- cubic Al₂NiPt in Fm3̄m, #225: DFT (PBEsol) (remark: without LO-TO splitting) highest Γ-point phonon frequency 320 1/cm
- MgAlB4 in P6/mmm, 1 + 1 superlattice: r2SCAN-L DOS within ~0.4 eV of EF 0.110 states/eV per atom